First-principles data

Formula	System	Theory	Remark	Result
the product complex of the gas-phase ligand exchange Ga(CH3)3 + AlI3 → Ga(CH3)2I + Al(CH3)I2	singlet	PBE0-D3(BJ)//ωB97X-D3(BJ)	not checked against measurements	enthalpy change from the free reactants at 298 K -139.6 kJ mol⁻¹
NCO⁻ + SeH fragmentation channel in DEA to gaseous SeH(NCO)	-	B2GP-PLYP-D3(BJ)//ωB97X-D3(BJ)	not checked against measurements	thermochemical threshold Eth(0 K) -1.05 eV